DFT results

* Pd₂TeSeO₆ [Cm], ε_[010] = -1%, uniaxial: rVV10 first-shell Se bond distance (max.) 1.877 Å, average lateral strain 0.273 %
* Y₃Os₂Au [P4/mmm]: PET-OMat-S (machine-learned potential) elastic constant C44 40.12 GPa, Poisson's ratio (Voigt–Reuss–Hill average) 0.323, polycrystalline P-wave velocity 3.734 km/s, transverse sound velocity v_t of the polycrystalline aggregate 1.909 km/s, Debye temperature from elastic constants 230.7 K
* Ti₂FeF₉ [P3̄m1]: PBEsol atomic volume 15 Å^3/atom
* Cd₂ZnO₂Cl₂ [C2/m]: HSE06 mean Cd-site bond distance (CN = 3) 2.268 Å
* K₄Cu₂AsSb [Amm2], ε_[100] = -1%, uniaxial: HSE06 lattice parameter a 6.112 Å, lattice parameter b 10.36 Å, cell length c 7.784 Å, ρ 3.236 g/cm3, ⟨d_NN⟩ 2.906 Å, minimum first-shell coordination distance d_min of Sb 2.529 Å
* Cs₂RbRhO₆ [Fm3̄m]: SCAN (remark: doubtful: the average over energy may be far from the value at the Fermi level itself, and can even change the other way) electronic density of states near the Fermi level (within about 0.2 eV) 1.290 states/eV per atom
* FeCoPd₆ [P4/mmm], -1.5% isotropic strain within the (001) plane: rVV10 atomic volume 15 Å^3/atom
* TiAu₄ [I4/m], biaxially strained by +2% in the (001) plane, cell otherwise fixed: HSEsol E_strained − E_unstrained 13.60 meV/atom, average in-plane normal stress (+ tensile, − compressive) 6.328 GPa